formula  symmetry  case  functional  longest K–neighbour distance in the first coordination sphere [Å]  εzz (z normal to the (001) plane) [%]
KTl₂TaO₄  Cm, monoclinic  under biaxial strain of -0.5% in the (001) plane  r2SCAN  2.746  0.275